DFT results

## strontium magnesium copper fluoride SrMgCuF8 (Cm, no. 8)
HSE06 results
energy at which optical absorption first reaches 10 per micrometre: 2.214 eV
reflectance at 589 nm: 23.04 %
RI at 589 nm: 2.833
absorption index k at 589 nm: 0.178
RI at 193 nm: 0.892
absorption index k at 193 nm: 0.086

## Na2Te2AsPO10 (P1)
r2SCAN results
energy at which optical absorption first reaches 10 per micrometre: 4.419 eV
reflectance at 589 nm: 10.26 %
RI at 589 nm: 1.942
absorption index k at 589 nm: 0.000
RI at 193 nm: 2.026
absorption index k at 193 nm: 0.983

## cubic tin dioxide (Pa-3, no. 205)
WC results
energy at which optical absorption first reaches 10 per micrometre: 3.317 eV
reflectance at 589 nm: 16.64 %
RI at 589 nm: 2.353
RI at 193 nm: 2.098
absorption index k at 193 nm: 1.118
measured: SnO2 (P42/mnm): refractive index 2 (at 589 nm)

## antimony oxysulfide (Cmc2_1, no. 36)
PBEsol results
energy at which optical absorption first reaches 10 per micrometre: 1.608 eV
reflectance at 589 nm: 47.03 %
RI at 589 nm: 4.612
absorption index k at 589 nm: 1.826
RI at 193 nm: 1.302
absorption index k at 193 nm: 1.816
measured: Sb2OS2 (kermesite, P-1): refractive index 2.75 (at 589 nm, anisotropic crystal)

## zirconium tungstate (C2/c, no. 15)
B3PW91 results
energy at which optical absorption first reaches 10 per micrometre: 5.290 eV
reflectance at 589 nm: 13.56 %
RI at 589 nm: 2.166
absorption index k at 589 nm: 0.000
RI at 193 nm: 2.913
absorption index k at 193 nm: 1.212

## Bi4SeTe5 (P2/m)
HSE06+D3 results
energy at which optical absorption first reaches 10 per micrometre: 1.582 eV
reflectance at 589 nm: 57.88 %
RI at 589 nm: 6.411
RI at 193 nm: 0.920
absorption index k at 193 nm: 1.294

## Al5InGa6O18 (P1)
PBEsol results
energy at which optical absorption first reaches 10 per micrometre: 4.359 eV
reflectance at 589 nm: 8.648 %
RI at 589 nm: 1.833
absorption index k at 589 nm: 0.000
RI at 193 nm: 1.847
absorption index k at 193 nm: 0.474

## magnesium gallium tin nitride MgGa2SnN4 (Pmm2, no. 25)
SCAN results
energy at which optical absorption first reaches 10 per micrometre: 2.989 eV
reflectance at 589 nm: 19.35 %
RI at 589 nm: 2.540
absorption index k at 589 nm: 0.257
RI at 193 nm: 2.512
absorption index k at 193 nm: 1.190

## yttrium gallium aluminum nitride YGa2AlN4 (Pmm2, no. 25)
N12 results
energy at which optical absorption first reaches 10 per micrometre: 3.203 eV
reflectance at 589 nm: 21.97 %
RI at 589 nm: 2.765
absorption index k at 589 nm: 0.004
RI at 193 nm: 2.055
absorption index k at 193 nm: 1.769

## ordered Hf0.5Zr0.5O2 (Pmn2_1, no. 31)
r2SCANh results
energy at which optical absorption first reaches 10 per micrometre: 6.082 eV
reflectance at 589 nm: 15.36 %
RI at 589 nm: 2.289
absorption index k at 589 nm: 0.000
RI at 193 nm: 3.143
absorption index k at 193 nm: 0.320

## scandium bismuth oxide ScBiO3 (P-1, no. 2), neutral O vacancy defect (VO) (next to 1 Bi and 1 Sc), cell size N_atoms = 30
r2SCAN results
energy at which optical absorption first reaches 10 per micrometre: 1.685 eV
reflectance at 589 nm: 17.91 %
RI at 589 nm: 2.313
absorption index k at 589 nm: 0.543
RI at 193 nm: 2.233
absorption index k at 193 nm: 1.604

## strontium copper fluoride Sr2CuF8 (C2/m, no. 12)
r2SCAN0 results
energy at which optical absorption first reaches 10 per micrometre: 2.433 eV
reflectance at 589 nm: 12.44 %
RI at 589 nm: 2.090
absorption index k at 589 nm: 0.005
RI at 193 nm: 0.475
absorption index k at 193 nm: 0.087

## cadmium tantalum niobium oxide Cd2TaNbO7 (Cm, no. 8)
r2SCAN-L results
energy at which optical absorption first reaches 10 per micrometre: 3.924 eV
reflectance at 589 nm: 12.82 %
RI at 589 nm: 2.115
absorption index k at 589 nm: 0.000
RI at 193 nm: 2.239
absorption index k at 193 nm: 0.901

## selenium dioxide (Pmc2_1, no. 26)
mTASK results
energy at which optical absorption first reaches 10 per micrometre: 5.410 eV
reflectance at 589 nm: 9.408 %
RI at 589 nm: 1.885
absorption index k at 589 nm: 0.000
RI at 193 nm: 2.239
absorption index k at 193 nm: 0.934
measured: SeO2 (P42/mbc): refractive index 1.76 (at 589 nm)

## 2H-silicon carbide
PBEsol results
energy at which optical absorption first reaches 10 per micrometre: 4.756 eV
reflectance at 589 nm: 22.92 %
RI at 589 nm: 2.837
absorption index k at 589 nm: 0.000
RI at 193 nm: 3.932
absorption index k at 193 nm: 2.785
measured: refractive index 2.6686 (2H, at 500 nm)

## ilmenite nickel titanate
r2SCAN results
energy at which optical absorption first reaches 10 per micrometre: 2.786 eV
reflectance at 589 nm: 22.49 %
RI at 589 nm: 2.804
absorption index k at 589 nm: 0.002
RI at 193 nm: 2.037

## CsHg2TlTe3Se (P1, no. 1)
PBEsol results
energy at which optical absorption first reaches 10 per micrometre: 1.509 eV
reflectance at 589 nm: 34.44 %
RI at 589 nm: 3.439
absorption index k at 589 nm: 1.130
RI at 193 nm: 1.341
absorption index k at 193 nm: 1.684

## ZnSbI (P21/m)
HSE06+D3(BJ) results
energy at which optical absorption first reaches 10 per micrometre: 2.468 eV
reflectance at 589 nm: 26.97 %
RI at 589 nm: 3.157
absorption index k at 589 nm: 0.105
RI at 193 nm: 1.398
absorption index k at 193 nm: 2.106

## magnesium tetraphosphide (P2_1/c, no. 14)
evGW0@r2SCAN results
energy at which optical absorption first reaches 10 per micrometre: 2.965 eV
reflectance at 589 nm: 28.41 %
RI at 589 nm: 3.281
absorption index k at 589 nm: 0.070
RI at 193 nm: 2.668
absorption index k at 193 nm: 2.414

## Ag2CdSnTe3Se (Cm, no. 8)
M06-2X results
energy at which optical absorption first reaches 10 per micrometre: 3.352 eV
reflectance at 589 nm: 19.75 %
RI at 589 nm: 2.600
absorption index k at 589 nm: 0.000
RI at 193 nm: 2.913
absorption index k at 193 nm: 1.224

## scandium indium tungsten oxide ScInW2O8 (P-3m1, no. 164)
r2SCAN results
energy at which optical absorption first reaches 10 per micrometre: 4.385 eV
reflectance at 589 nm: 11.98 %
RI at 589 nm: 2.059
absorption index k at 589 nm: 0.000
RI at 193 nm: 1.879
absorption index k at 193 nm: 1.595

## Sn4Se3S (Cm)
r2SCAN+rVV10 results
energy at which optical absorption first reaches 10 per micrometre: 1.395 eV
reflectance at 589 nm: 51.47 %
RI at 589 nm: 4.928
absorption index k at 589 nm: 2.341
RI at 193 nm: 1.138
absorption index k at 193 nm: 2.049

## Ag3TeSeS2F (Cm)
r2SCAN results
energy at which optical absorption first reaches 10 per micrometre: 1.866 eV
reflectance at 589 nm: 29.41 %
RI at 589 nm: 3.136
absorption index k at 589 nm: 0.813
RI at 193 nm: 2.036
absorption index k at 193 nm: 1.182

## cesium cadmium titanium oxide Cs2CdTiO4 (I-4, no. 82)
BEEF-vdW results
energy at which optical absorption first reaches 10 per micrometre: 3.980 eV
reflectance at 589 nm: 10.79 %
RI at 589 nm: 1.978
absorption index k at 589 nm: 0.000
RI at 193 nm: 1.833
absorption index k at 193 nm: 0.894